First-principles data

r²SCAN+rVV10 gives the (0001) surface of Zn3Ge2Te6 (P3m1) a surface energy of 0.2 J/m².